Calculated properties

crystal & symmetry & method & result & lab value \\
\hline
YbVO4 & Cmcm & DFT (PBEsol) & energy to promote an f electron to empty band states (Hubbard-I limit) 7.2 eV & - \\
Fe2O3 & Pnma & r2SCAN+U+rVV10 & E_form -1.66 eV/atom & Fe2O3 (trigonal, R-3c): formation enthalpy = -822.2 kJ/mol (293 K) \\
NaCr2F6 & P2_1 & r2SCAN+U & E_form -2.92 eV/atom & - \\
FeCoPt & I4mm & DFT (PBE) & E_form -0.08 eV/atom & - \\